DFT results

PBEsol predicts that InCu3O2 (R-3m) has a lowest zone-center optical phonon frequency (negative if imaginary) of 73.91 cm⁻¹. PBE gives an Ag(110) slab (7.1 Å thin film) (remark: doubtful: it includes the strain energy of another functional's geometry) an E_surf of 0.8 J/m^2. Experimentally, Ag (Fm-3m) has a mean surface energy of 1.13 J/m² (solid-vapor). PBEsol gives the (11-20) surface of InGaN2 (P3m1) (5.0 Å film) an ionisation energy of 5.3 eV. PBEsol predicts that the (11-20) surface of InAlNSb (P3m1) (9.7 Å film) has a mean NN distance of 2.113 Å, a distance between the top and bottom atomic planes of the slab of 9.139 Å and a shortest nearest-neighbor distance of 1.794 Å. PBE predicts that vanadium replacing tantalum in ordered Ta0.5Nb0.5P (#187) (1 out of 9) has a substitution energy of 0.5 eV. PET-OMat-S (machine-learned potential) gives an O3Pb2(010) slab (#14) (11.5 Å thin film) an E_surf of 0.5 J/m^2. PBE+D3(BJ) gives a 2H-GaP(11-20) slab (7.7 Å thin film) (remark: doubtful: it includes the strain energy of another functional's geometry) an E_surf of 0.9 J/m^2. In the lab, GaP (F-43m) shows a surface energy of 2.6 J/m² (single crystal, (100) face, indentation bend fracture). PBEsol predicts that an AuNiSn(001) slab (#139) (6.3 Å thin film) has an E_vac − EF of 4.5 eV. MACE-MPA-0 (machine-learned potential) predicts that Se substituting for Cl in hexagonal LaCl3 (P63/m) (1 in 18) has a substitution energy of 2.3 eV. SevenNet-0 (machine-learned potential) gives a neutral Si vacancy (site 2 of 4) in SnSi4C5 (R3m) (40-atom cell, from the pure elements) a formation energy E_f of 8.5 eV. PBE gives indium replacing magnesium (InMg) in spinel MgO4Rh2 (1 out of 8) an a of 8.665 Å, an average bond length at the dopant site (4 nearest neighbors) of 2.155 Å and a volume change per atom of 1.408 %. PBE predicts that the (110) surface of Pd2Ni3 (I4/mmm) (7.6 Å film) has an E_surf of 1.7 J/m^2. LDA predicts that a FeLiP(100) slab (#129) (9.1 Å thin film) (remark: doubtful: it includes the strain energy of another functional's geometry) has an E_surf of 2.0 J/m^2. PBE+rVV10L predicts that a neutral phosphorus-on-molybdenum antisite defect (PMo) in MoNiP2 (#194) (32-atom supercell, referenced to the pure elements) (remark: doubtful: it includes the strain energy of another functional's geometry) has a formation energy E_f of 3.6 eV. PBE gives sulfur replacing carbon (SC) in AlCZr2 MAX phase (#194) (1 out of 8) (remark: doubtful: it includes the strain energy of another functional's geometry) a substitution energy of -0.9 eV. PET-OMAD-S (machine-learned potential) predicts that the (010) surface of Ca2SnGe (Amm2) (4.6 Å film) has an E_surf of 0.7 J/m^2. LDA predicts that a C2HfNb(110) slab (#123) (4.6 Å thin film) has an electronic DOS in a window of about ±0.2 eV centered on the Fermi energy of 0.334 states/eV per atom. MACE-MPA-0 (machine-learned potential) predicts that a neutral niobium-site vacancy (VNb) (next to 2 C and 4 N) in CN4Nb3Ta2 (#8) (30-atom supercell, referenced to the pure elements) has a formation energy E_f of 2.8 eV. PBE+D3(BJ) predicts that AgSO3F (C2/m) has an average volume per atom of 15 A^3/atom. r2SCAN+D3(BJ) predicts that an AgSe(110) slab (#216) (6.3 Å thin film) has a theoretical band gap Eg of 0.0 eV. LDA predicts that indium replacing germanium (InGe) (site 6 of 13) in ordered Sn0.0625Ge0.8125Si0.125 (#156) (2.56% In doping) has a theoretical E_LUMO − E_HOMO of 0.000 eV. optB88-vdW gives the (100) surface of SrCu2Ge2 (I4/mmm) (6.3 Å film) (remark: doubtful: it includes the strain energy of another functional's geometry) an E_surf of 1.1 J/m^2. PBE gives germanium replacing gallium (GeGa) in Fe3GaO6 (#146) (1 out of 4) an a of 5.046 Å, a cell parameter along the c axis of 13.84 Å, an average bond length at the dopant site (6 nearest neighbors) of 1.948 Å and a volume change per atom of 0.033 %. HSE06 predicts that Ga2SeS (P-6m2) has a theoretical widest band gap in the vicinity of the Fermi level of 1.929 eV and a theoretical E_LUMO − E_HOMO of 1.929 eV.